Calculated properties

cubic Zr3TiN4 (#221) was studied in GGA-PBEsol, where its atomic volume equals 11.3 Å3/atom.
tetragonal In2Se5 (#87) was studied in r2SCAN meta-GGA, where its density equals 5.27 g/cm3, its energy above the convex hull of competing phases equals 51 meV/atom and its cohesive energy Ec equals 2.93 eV atom⁻¹.
LiZn3BO5 (P21) was studied in r2SCAN meta-GGA, where its atomic volume equals 9.9 Å3/atom.
BiIrTe (P213) was studied in r2SCAN meta-GGA, where its net magnetic moment μ equals 0.00 Bohr magnetons per atom.
orthorhombic NaBeH3 (#71) was studied in HSE06 hybrid DFT (remark: without LO-TO splitting), where its highest-frequency Γ mode without LO–TO splitting equals 1826 cm-1.
Within r2SCAN meta-GGA, tetragonal TiCo3 (#139) is found to have a current spin polarization of 2 %, a smallest principal plasma frequency of 4.18 eV, a ħω_p (largest principal component) of 4.90 eV, a ρ0λ of 8.9 10⁻¹⁶ Ω m², a best-axis ρλ product of 8.2 10⁻¹⁶ Ω m² and a worst-axis ρλ product of 10.8 10⁻¹⁶ Ω m².
monoclinic AcBiTe (#11) was studied in r2SCAN+rVV10, where its atomic volume equals 35.3 Å3/atom.
VSiAs (I4mm) was studied in r2SCAN meta-GGA, where its density equals 6.29 g/cm3, its energy above the convex hull of competing phases equals 217 meV/atom, its cohesive energy Ec equals 4.33 eV atom⁻¹ and its electronic density of states at the Fermi level N(EF) equals 0.32 per eV per atom.
Within r2SCAN meta-GGA, trigonal Sn12As2P7 (#164) is found to have a ⟨ε2^inter⟩ (λ = 800–2500 nm) of 48.6, a spectrally averaged (700–1350 nm) volume-normalised absorption of a small nanosphere in water of 2.7 μm² per μm³ and a spectrally averaged (400–700 nm) volume-normalised absorption of a small nanosphere in water of 7.8 μm² per μm³.
tetragonal Pd3Cd (#139) was studied in PBEsol with the coupling to phonons, where its Sommerfeld coefficient equals 18.28 mJ/(mol K²).
Within HSE06 hybrid DFT, monoclinic Mg3In2O6 (#12) is found to have a net magnetic moment μ of 0.00 Bohr magnetons per atom.
Within r2SCAN meta-GGA, cubic LiMgPtAl (#216) is found to have a solar absorptance of a flat surface of 21 %, a plasmonic FOM (−Re ε/Im ε) at 633 nm of 3.73, a reflectivity at 633 nm of 87 % and a visible light transmittance of a film 10 nm thick of 64 %.
trigonal Na8S3 (#164) was studied in GGA-PBEsol, where its density equals 1.61 g/cm3 and its electronic density of states at the Fermi level N(EF) equals 0.12 per eV per atom.
tetragonal Pt2Be (#139) was studied in GGA-PBEsol, where its ρel-ph (T = 300 K, lowest-resistivity direction) equals 3.86 micro-ohm cm, its ratio of the resistivity along the least conductive direction to that along the most conductive equals 2.19, its ρph(77 K) from Ziman's resistivity formula equals 0.81 micro-ohm cm, its phonon-limited (1/ρ)(dρ/dT) at room temperature equals 0.366 % per K, its electron mean free time in the Drude model at room temperature equals 18.0 fs and its PBEsol plasma energy equals 7.61 eV.
α-lead fluoride (#62) was studied in HSE06, of the electrons alone, at long wavelengths, where its double refraction equals 0.050 and its refractive index equals 1.781. Experimentally, it has a refractive index of 1.847 (9-coordinated Pb, at 589 nm, mean over crystal directions if anisotropic).
orthorhombic CsNbMoO6 (#46) was studied in HSE06 hybrid DFT, where its calculated minimum direct band gap equals 4.09 eV.